Within PBEsol ΔSCF on r2SCAN+rVV10 geometries, a surface Ti atom (bonded to 5 O, and to N of the adsorbate; 0.7 Å below the adsorbate-free surface's top heavy atom) beside the adsorbed product of the step SiH3(NiPr2) → SiH3* + NiPr2* on bare rutile TiO2(110) (coverage 0.87 per nm²) (remark: its lab check passed, but had no case like this; its calibration, in a metal, may not carry over; the product may have lower forms; less sure for a transition metal in a compound) is found to have a core-level Ti 2p3/2 binding energy (from the vacuum level of the adsorbate-free surface, calibrated to one measured line) of 462.78 eV.
Within PBEsol ΔSCF on r2SCAN+rVV10 geometries, a surface Ti atom (bonded to 5 N, and to Al of the adsorbate; 0.1 Å below the adsorbate-free surface's top heavy atom) beside the adsorbed product of the step AlMe2Cl → AlMeCl* + Me* on pristine TiN(100) (adsorbed at a surface density of 0.86 × 10¹⁴ per cm²) (remark: its lab check passed, but had no case like this; the program warned about the relaxation's electronic state; its calibration, in a metal, may not carry over; the product may have lower forms) is found to have a core-level Ti 2p3/2 binding energy (from the Fermi level, calibrated to one measured line) of 454.58 eV.